| compound | system | functional | remark | result |
|---|---|---|---|---|
| non-crystalline In–Ga–Zn oxide with [In]:[Ga]:[Zn] = 1:1:4 | O atom (bonded to 1 Ga and 3 Zn; 2.96 Å from the defect) at an O vacancy holding one H (charge +1; as H on metal; the missing O was bonded to 2 Ga and 2 Zn; nearest metals Ga at 1.8 Å, Ga at 1.9 Å, Zn at 2.5 Å, Zn at 2.7 Å and Zn at 3.3 Å) | HSE06 on r²SCAN geometries | such values missed their lab check; a learned potential made the glass; includes a lasting rearrangement of the glass | C_Q(¹⁷O) -3.06 MHz |
| amorphous In-Zn oxide (In:Zn = 2:1) | O atom (bonded to 3 In and 1 Zn; 2.71 Å from the defect) at an O vacancy holding two H (charge +2; as one H on metal and a hydroxyl; the missing O was bonded to 4 In; nearest metals In at 1.9 Å, In at 2.0 Å, In at 2.4 Å, In at 2.6 Å and In at 3.3 Å) | r2SCAN meta-GGA | such values missed their lab check; a learned potential made the glass; includes a lasting rearrangement of the glass | C_Q(¹⁷O) 1.71 MHz; electric field gradient asymmetry parameter 0.65 |
| amorphous In-Ga-Zn oxide (In:Ga:Zn = 2:1:3) | O atom (bonded to 2 In and 2 Zn; 3.72 Å from the defect) at interstitial H (charge -1; as a hydroxyl; nearest metals Ga at 2.3 Å, In at 2.7 Å, Zn at 2.7 Å, In at 2.9 Å and In at 3.0 Å) | LAK on r²SCAN geometries | such values missed their lab check; a learned potential made the glass; the structure isn't a minimum in HSE06; it may ionize in a larger cell; metals trap two of the electrons, and in HSE06 such forms are almost never as stable as charge +1; the sign means little, as η is near 1 | C_Q(¹⁷O) 1.59 MHz |
| Ga2O3 in the amorphous phase | O atom (bonded to 3 Ga; 3.96 Å from the defect) at interstitial H (charge -1; as a hydroxyl; nearest metals Ga at 2.4 Å, Ga at 2.4 Å, Ga at 2.5 Å, Ga at 3.0 Å and Ga at 3.2 Å) | HSE06 on r²SCAN geometries | such values missed their lab check; a learned potential made the glass; metals trap two of the electrons | C_Q(¹⁷O) 5.67 MHz |
| non-crystalline In–Ga–Zn oxide with [In]:[Ga]:[Zn] = 5:1:6 | O atom (bonded to 4 Zn; 3.33 Å from the defect) at an O vacancy (charge +2; the missing O was bonded to 1 In and 3 Zn; nearest metals Zn at 2.2 Å, In at 2.3 Å, Zn at 2.3 Å, Zn at 2.9 Å and Zn at 3.7 Å) | r2SCAN meta-GGA | such values missed their lab check; a learned potential made the glass; includes a lasting rearrangement of the glass; the sign means little, as η is near 1 | C_Q(¹⁷O) 1.58 MHz; electric field gradient asymmetry parameter 0.97 |
| a-InGaO (In:Ga = 1:5) | O atom (bonded to 1 In and 2 Ga; to 1 In and 3 Ga without the defect; 3.24 Å from the defect) at an O vacancy holding two H (charge 0; as two H on metals; the missing O was bonded to 3 Ga; nearest metals Ga at 2.0 Å, Ga at 2.1 Å, Ga at 2.5 Å, Ga at 3.4 Å and In at 3.5 Å) | HSE06 on r²SCAN geometries | such values missed their lab check; a learned potential made the glass | C_Q(¹⁷O) 4.25 MHz |
| non-crystalline In–Ga–Zn oxide with [In]:[Ga]:[Zn] = 3:1:1 | O atom (bonded to 4 In; 2.66 Å from the defect) at an O vacancy holding two H (charge 0; as two H on metals; the missing O was bonded to 4 In; nearest metals In at 2.1 Å, In at 2.2 Å, In at 2.4 Å, In at 2.6 Å and In at 3.8 Å) | HSE06 on r²SCAN geometries | such values missed their lab check; a learned potential made the glass; the structure isn't a minimum in HSE06 | C_Q(¹⁷O) 3.76 MHz |
| a-InZnO (In:Zn = 1:2) | O atom (of a hydroxyl; neighbours Zn at 1.95 Å (which has 4 O), Zn at 1.97 Å (4 O), Zn at 2.03 Å (4 O); H at 1.028 Å; 1.03 Å from the defect) at interstitial H (charge +1; as a hydroxyl; nearest metals Zn at 2.3 Å, Zn at 2.4 Å, Zn at 2.6 Å, Zn at 2.6 Å and Zn at 2.6 Å) | HSE06 on r²SCAN geometries | such values missed their lab check; a learned potential made the glass | C_Q(¹⁷O) -3.40 MHz; electric field gradient asymmetry parameter 0.80 |
| a-GaZnO (Ga:Zn = 1:1) | O atom (bonded to 1 Ga and 2 Zn; 2.74 Å from the defect) at an O vacancy (charge 0; the missing O was bonded to 1 Ga and 2 Zn; nearest metals Ga at 1.5 Å, Zn at 1.6 Å, Zn at 1.8 Å, Zn at 2.9 Å and Zn at 3.8 Å) | LAK on r²SCAN geometries | such values missed their lab check; a learned potential made the glass | C_Q(¹⁷O) 4.60 MHz |
| non-crystalline In–Ga–Zn oxide with [In]:[Ga]:[Zn] = 3:2:1 | O atom (bonded to 3 In and 1 Zn; 3.25 Å from the defect) at an O vacancy (charge 0; the missing O was bonded to 1 In, 1 Ga and 1 Zn; nearest metals Zn at 1.6 Å, Ga at 1.6 Å, In at 2.2 Å, Ga at 3.2 Å and Ga at 3.7 Å) | r2SCAN meta-GGA | such values missed their lab check; a learned potential made the glass; the sign means little, as η is near 1 | C_Q(¹⁷O) -2.56 MHz; electric field gradient asymmetry parameter 0.90 |
| a-InGaO (In:Ga = 1:2) | O atom (bonded to 3 Ga; 2.65 Å from the defect) at interstitial H (charge -1; as H on metal; nearest metals Ga at 1.5 Å, Ga at 2.5 Å, Ga at 3.0 Å, Ga at 3.1 Å and Ga at 3.3 Å) | LAK on r²SCAN geometries | such values missed their lab check; a learned potential made the glass; usually not the lowest form at this charge | C_Q(¹⁷O) 6.28 MHz |
| amorphous In-Ga oxide (In:Ga = 2:1) | O atom (bonded to 3 In; 3.80 Å from the defect) at two interstitial H from a split H2 (charge 0; as one H on metal and a hydroxyl; the metals nearest to either H are In at 1.7 Å, Ga at 2.5 Å, In at 2.7 Å, In at 2.8 Å and In at 3.0 Å) | r2SCAN meta-GGA | such values missed their lab check; a learned potential made the glass | C_Q(¹⁷O) 2.74 MHz; electric field gradient asymmetry parameter 0.64 |
| a-GaZnO (Ga:Zn = 5:1) | O atom (bonded to 3 Ga; 3.58 Å from the defect) at interstitial H (charge +1; as a hydroxyl; nearest metals Ga at 2.5 Å, Ga at 2.6 Å, Ga at 2.6 Å, Ga at 2.7 Å and Ga at 3.3 Å) | HSE06 on r²SCAN geometries | such values missed their lab check; a learned potential made the glass; includes a lasting rearrangement of the glass | C_Q(¹⁷O) 5.18 MHz |
| amorphous In-Ga-Zn oxide (In:Ga:Zn = 1:1:2) | O atom (bonded to 1 In, 1 Ga and 2 Zn; 3.27 Å from the defect) at interstitial H (charge +1; as a hydroxyl; nearest metals Zn at 2.4 Å, Zn at 2.4 Å, Zn at 2.5 Å, In at 2.7 Å and Zn at 2.8 Å) | r2SCAN meta-GGA | such values missed their lab check; a learned potential made the glass; includes a lasting rearrangement of the glass | C_Q(¹⁷O) 3.42 MHz; electric field gradient asymmetry parameter 0.37 |
| amorphous InGaZnO4 of low density (5.53 g/cm³) | O atom (bonded to 2 In and 2 Zn; to 2 In and 1 Zn without the defect; 3.70 Å from the defect) at interstitial H (charge +1; as a hydroxyl; nearest metals Ga at 2.3 Å, Zn at 2.3 Å, Zn at 2.7 Å, Ga at 2.8 Å and In at 3.0 Å) | LAK on r²SCAN geometries | such values missed their lab check; a learned potential made the glass | C_Q(¹⁷O) -1.77 MHz |
| amorphous In-Ga-Zn oxide (In:Ga:Zn = 1:3:6) | O atom (neighbours Ga at 1.81 Å (which has 4 O), Zn at 1.90 Å (4 O), Zn at 1.97 Å (4 O); 2.46 Å from the defect) at an O vacancy (charge 0; the missing O was bonded to 2 Ga and 2 Zn; nearest metals Ga at 1.5 Å, Zn at 1.6 Å, Zn at 2.3 Å, Ga at 2.7 Å and Ga at 3.5 Å) | r2SCAN meta-GGA | such values missed their lab check; a learned potential made the glass | C_Q(¹⁷O) 4.89 MHz; electric field gradient asymmetry parameter 0.72 |
| a-GaZnO (Ga:Zn = 2:1) | O atom (bonded to 3 Ga; to 2 Ga and 1 Zn without the defect; 3.85 Å from the defect) at an O vacancy holding one H (charge -1; as H on metal; the missing O was bonded to 2 Ga and 1 Zn; nearest metals Ga at 1.4 Å, Zn at 1.8 Å, Ga at 2.2 Å, Ga at 3.1 Å and Ga at 3.2 Å) | r2SCAN meta-GGA | such values missed their lab check; a learned potential made the glass; metals trap two of the electrons; the sign means little, as η is near 1 | C_Q(¹⁷O) 3.96 MHz; electric field gradient asymmetry parameter 0.99 |
| non-crystalline In–Ga–Zn oxide with [In]:[Ga]:[Zn] = 2:3:1 | O atom (bonded to 1 In, 1 Ga and 1 Zn at 1.84 to 2.04 Å), undefected host, quenched structure no. 7 | HSE06 on r²SCAN geometries | such values missed their lab check; a learned potential made the glass | C_Q(¹⁷O) 4.77 MHz |
| a-InGaO (In:Ga = 1:1) | O atom (bonded to 1 In and 2 Ga at 1.89 to 2.11 Å), undefected host, quenched structure no. 8 | HSE06 on r²SCAN geometries | such values missed their lab check; a learned potential made the glass | C_Q(¹⁷O) -3.11 MHz |
| amorphous In-Ga-Zn oxide (In:Ga:Zn = 10:1:1) | O atom (bonded to 4 In at 2.13 to 2.39 Å), defect-free, quenched sample 6 | HSE06 on r²SCAN geometries | such values missed their lab check; a learned potential made the glass | C_Q(¹⁷O) 2.21 MHz |
| a-GaZnO (Ga:Zn = 1:2) | O atom (bonded to 4 Zn; 3.35 Å from the defect) at interstitial H (charge +1; as a hydroxyl; nearest metals Zn at 2.3 Å, Zn at 2.5 Å, Ga at 2.6 Å, Zn at 2.8 Å and Ga at 2.9 Å) | r2SCAN meta-GGA | such values missed their lab check; a learned potential made the glass; includes a lasting rearrangement of the glass | C_Q(¹⁷O) 2.40 MHz; electric field gradient asymmetry parameter 0.58 |
| non-crystalline In–Ga–Zn oxide with [In]:[Ga]:[Zn] = 1:2:1 | O atom (bonded to 1 Ga and 2 Zn; to 1 In, 1 Ga and 2 Zn without the defect; 3.47 Å from the defect) at interstitial H (charge -1; as a hydroxyl; nearest metals In at 2.5 Å, Zn at 2.6 Å, In at 2.7 Å, In at 2.7 Å and Zn at 2.8 Å) | r2SCAN meta-GGA | such values missed their lab check; a learned potential made the glass; it may ionize in a larger cell; metals trap two of the electrons, and in HSE06 such forms are almost never as stable as charge +1; includes a lasting rearrangement of the glass | C_Q(¹⁷O) -4.72 MHz; electric field gradient asymmetry parameter 0.73 |
| non-crystalline In–Ga–Zn oxide with [In]:[Ga]:[Zn] = 2:1:2 | O atom (bonded to 2 In and 1 Zn at 2.01 to 2.10 Å), undefected host, quenched structure no. 6 | r2SCAN meta-GGA | such values missed their lab check; a learned potential made the glass; the sign means little, as η is near 1 | C_Q(¹⁷O) -4.37 MHz; electric field gradient asymmetry parameter 0.90 |
| a-InGaO (In:Ga = 3:1) | O atom (neighbours In at 2.10 Å (which has 5 O), In at 2.13 Å (6 O), In at 2.14 Å (5 O); 2.3 Å from the defect) at interstitial H (charge -1; as H on metal; nearest metals Ga at 1.6 Å, In at 2.3 Å, In at 3.0 Å, Ga at 3.4 Å and In at 3.5 Å) | LAK on r²SCAN geometries | such values missed their lab check; a learned potential made the glass; usually not the lowest form at this charge; includes a lasting rearrangement of the glass | C_Q(¹⁷O) 3.87 MHz; electric field gradient asymmetry parameter 0.35 |